At the transition-state theory on r²SCAN+rVV10 level, the reaction Si2H6(g) + H* → Si2H5* + H2(g) (exchange with a surface group; the molecule's Si atom gives one of its own H atoms to the leaving group, and takes the surface's) at a surface Si atom that is rebonded to a step on hydrogen-terminated Si(001)-2×1 surface with SB steps in the rebonded configuration (slab model with a 4.73 nm² lateral cell) (remark: not checked against measurements) shows a log₁₀ of the rate of crossing the barrier from the gas, per free site, in s⁻¹, at p = 1 Torr and T = 400 °C of -9.7, a log₁₀ of the rate of crossing the barrier from the gas, per free site, in s⁻¹, at p = 1 Torr and T = 600 °C of -6.6, a log₁₀ of the rate of crossing the barrier from the gas, per free site, in s⁻¹, at p = 1 Torr and T = 800 °C of -4.5, a log₁₀ of the rate of crossing the barrier from the gas, per free site, in s⁻¹, at p = 1 Torr and T = 1000 °C of -3.1, a log10 of the surface reaction rate constant in s⁻¹, starting from the adsorbed state, at 400 °C of -1.7 and a log10 of the surface reaction rate constant in s⁻¹, starting from the adsorbed state, at 600 °C of 1.8.

At the transition-state theory on ωB97M-V//r²SCAN+rVV10 with a CCSD(T) cluster correction level, the etch step (*O)3Si(OH) + HF(g) → (*O)3SiF + H2O(g) (HF replacing OH, with a neighbouring group of the surface as the proton's relay) on a-SiO₂ with 4.1 OH/nm² (initial Si site coordination: 4 O at 1.59/1.61/1.64/1.65 Å, A_cell = 1.45 nm²) (remark: r2SCAN+rVV10 missed its lab check on barriers; one patch of a glass that a learned potential made; one site of one small amorphous model; the surface is metastable, as it has a lower form) shows a log10 of the rate per vacant site in s⁻¹ for barrier crossing from the gas phase, 1 Torr and 250 °C of 0.2, a log10 of the rate per vacant site in s⁻¹ for barrier crossing from the gas phase, 1 Torr and 600 °C of 0.9, a log10 of the surface reaction rate constant in s⁻¹ at 25 °C, from the adsorbed state of -2.1, a log10 of the surface reaction rate constant in s⁻¹ at 250 °C, from the adsorbed state of 3.7 and a log10 of the surface reaction rate constant in s⁻¹ at 600 °C, from the adsorbed state of 6.7.